Calculated properties

Within transition-state theory on rev-vdW-DF2//r²SCAN+rVV10 (no better than guessing on published processes), the initial uptake of methoxo(methyl)bis(methylcyclopentadienyl)hafnium after the inhibitor aniline (100 Pa; a layer with a one-molecule gap in each cell wherever it stays) on bare Cu(111) versus amorphous SiO2 with 4.1 OH per nm² (precursor at 10 Pa) (remark: this method missed its lab check on sticking probabilities; first steps on ideal surfaces, not a film's selectivity; one patch of a glass that a learned potential made; the limits are for a further step that takes 1 s or no time; the reference surface relaxed to a lower form; the slab has a lower form; this approach missed its lab check on selectivity; uptake on Cu(111) is rough) is found to have a minimum log10 ratio of the uptake rate on Cu(111) to that on SiO2 at 150 °C of -11.7, a minimum log10 ratio of the uptake rate on Cu(111) to that on SiO2 at 250 °C of -10.0, a minimum log10 ratio of the uptake rate on Cu(111) to that on SiO2 at 350 °C of -8.3, an upper bound of log_10(r_Cu(111)/r_SiO2), r = uptake rate, at 150 °C of -3.4, an upper bound of log_10(r_Cu(111)/r_SiO2), r = uptake rate, at 250 °C of -3.3 and an upper bound of log_10(r_Cu(111)/r_SiO2), r = uptake rate, at 350 °C of -2.7.